r²SCAN predicts that silicon-site niobium in zinc blende GeSi in F-43m has a closest niobium–germanium distance, charge state +1 of 2.49 Å, an off-center displacement of Nb (charge state +1) of 0.95 Å, a closest niobium–germanium distance, charge state 0 of 2.49 Å, an off-center displacement of Nb (charge state 0) of 0.65 Å, a closest niobium–germanium distance, charge state -1 of 2.50 Å and an off-center displacement of Nb (charge state -1) of 0.12 Å. r²SCAN gives a substitutional niobium impurity in diamond-cubic germanium in Fd-3m (remark: this charge state isn't settled) a closest niobium–germanium distance, charge state -2 of 2.72 Å and an off-center displacement of Nb (charge state -2) of 1.21 Å.